First-principles data

At the r2SCAN-D4//ωB97X-D3(BJ) level, the gas-phase dissociative ionization e⁻ + AlCl2(NHMe) → AlCl2 + NHMe⁺ (rearranged) + 2 e⁻ (remark: not checked against measurements) shows a 0 K thermochemical limit for the reaction of 10.16 eV.

According to PBE0-D3(BJ)//ωB97X-D3(BJ), the gas-phase dissociative ionization e⁻ + Mo(CO)5(N2) → Mo(CO)4(N2) + CO⁺ + 2 e⁻ (remark: not checked against measurements) has a 0 K thermochemical limit for the reaction of 15.66 eV.

According to ωB97M-V//ωB97X-D3(BJ), the gas-phase ion-pair formation e⁻ + GeMe3(CH2tBu) → GeMe2(CH2tBu)⁺ + CH3⁻ + e⁻ (remark: not checked against measurements) has a 0 K thermochemical limit for the reaction of 9.32 eV.

At the r2SCAN-D4//ωB97X-D3(BJ) level, the gas-phase dissociative electron attachment e⁻ + Te(SiH3)Cl → TeCl + SiH3⁻ (remark: not checked against measurements) shows a 0 K thermochemical limit for the reaction of 1.11 eV.

At the ωB97M-V//ωB97X-D3(BJ) level, the gas-phase reaction e + SiH2ClBr → SiH2Br + Cl⁺ + 2e (remark: not checked against measurements) shows a 0 K thermochemical limit for the reaction of 17.71 eV.

At the B2GP-PLYP-D3(BJ)//ωB97X-D3(BJ) level, the gas-phase dissociative ionization e⁻ + AlH(iPr) → Al(iPr)⁺ + H + 2 e⁻ (remark: not checked against measurements) shows a 0 K thermochemical limit for the reaction of 9.10 eV.

According to B2GP-PLYP-D3(BJ)//ωB97X-D3(BJ), the gas-phase dissociative ionization e⁻ + SO2F → SO2⁺ + F + 2 e⁻ (remark: not checked against measurements) has a 0 K thermochemical limit for the reaction of 13.95 eV.

According to B2GP-PLYP-D3(BJ)//ωB97X-D3(BJ), dissociative electron attachment to gas-phase CHCl3 yielding H⁻ and CCl3 (remark: not checked against measurements) has a 0 K thermochemical limit for the reaction of 3.34 eV.

At the r2SCAN-D4//ωB97X-D3(BJ) level, dissociative electron attachment to gas-phase WI2 yielding I⁻ and WI (remark: not checked against measurements) shows a 0 K thermochemical limit for the reaction of 0.21 eV.

At the r2SCAN-D4//ωB97X-D3(BJ) level, the gas-phase dissociative ionization e⁻ + Ti(vinyl)Cl3 → TiCl3⁺ + C2H3 + 2 e⁻ (remark: not checked against measurements) shows a 0 K thermochemical limit for the reaction of 11.29 eV.

At the B2GP-PLYP-D3(BJ)//ωB97X-D3(BJ) level, the gas-phase dissociative ionization e⁻ + PH(tBu) → P(tBu) + H⁺ + 2 e⁻ (remark: not checked against measurements) shows a 0 K thermochemical limit for the reaction of 16.73 eV.

According to ωB97M-V//ωB97X-D3(BJ), the gas-phase dissociative electron attachment e⁻ + GaCpMe2 → GaCpMe + CH3⁻ (remark: not checked against measurements) has a 0 K thermochemical limit for the reaction of 3.06 eV.

According to r2SCAN-D4//ωB97X-D3(BJ), the gas-phase DI channel e⁻ + SiClBrI2 → 2e⁻ + SiClBrI⁺ + I (remark: not checked against measurements) has a 0 K thermochemical limit for the reaction of 10.44 eV.

According to ωB97M-V//ωB97X-D3(BJ), the gas-phase dissociative electron attachment e⁻ + B(SMe)3 → B(SMe)2⁻ + SMe (remark: not checked against measurements) has a 0 K thermochemical limit for the reaction of 3.24 eV.

At the r2SCAN-D4//ωB97X-D3(BJ) level, the dipolar dissociation (DD) channel e⁻ + Mn(O2CH)2 → [O2CH]⁻ + [Mn(O2CH)]⁺ + e⁻ (gas phase) (remark: not checked against measurements) shows a 0 K thermochemical limit for the reaction of 8.78 eV.

According to r2SCAN-D4//ωB97X-D3(BJ), the reaction Ta(GeH3)Cl4(g) + e⁻ → TaCl4(g) + GeH3⁻(g) (remark: not checked against measurements) has a 0 K thermochemical limit for the reaction of 0.22 eV.

According to ωB97M-V//ωB97X-D3(BJ), dissociative electron attachment to gas-phase CHFCl yielding F⁻ and CHCl (remark: not checked against measurements; a ground state's spin is unsure) has a 0 K thermochemical limit for the reaction of 1.47 eV.

At the ωB97M-V//ωB97X-D3(BJ) level, the gas-phase reaction e + MnO2Cl → MnO2 + Cl⁺ + 2e (remark: not checked against measurements; a ground state's spin is unsure) shows a 0 K thermochemical limit for the reaction of 16.10 eV.

According to ωB97M-V//ωB97X-D3(BJ), the gas-phase dissociative ionization e⁻ + InMe2(NMe3) → InMe(NMe3)⁺ + CH3 + 2 e⁻ (remark: not checked against measurements) has a 0 K thermochemical limit for the reaction of 7.74 eV.

According to ωB97M-V//ωB97X-D3(BJ), the gas-phase dissociative electron attachment e⁻ + SiEt(NMe2)2 → Si(NMe2)2 + C2H5⁻ (remark: not checked against measurements) has a 0 K thermochemical limit for the reaction of 1.72 eV.

At the B2GP-PLYP-D3(BJ)//ωB97X-D3(BJ) level, the gas-phase dissociative ionization e⁻ + CoCl2(py) → CoCl(py)⁺ + Cl + 2 e⁻ (py: pyridine) (remark: not checked against measurements) shows a 0 K thermochemical limit for the reaction of 10.55 eV.

At the B2GP-PLYP-D3(BJ)//ωB97X-D3(BJ) level, the gas-phase dissociative electron attachment e⁻ + ZnEt(iPr) → ZnEt + iPr⁻ (remark: not checked against measurements) shows a 0 K thermochemical limit for the reaction of 2.89 eV.

At the CCSD(T)//ωB97X-D3(BJ) level, the reaction SnBr3I(g) + e⁻ → SnBr3⁻(g) + I(g) (remark: not checked against measurements) shows a 0 K thermochemical limit for the reaction of -1.72 eV.

According to B2GP-PLYP-D3(BJ)//ωB97X-D3(BJ), the electron-induced heterolytic cleavage NbI3 → NbI2⁺ + I⁻ in the gas phase (remark: not checked against measurements) has a 0 K thermochemical limit for the reaction of 7.66 eV.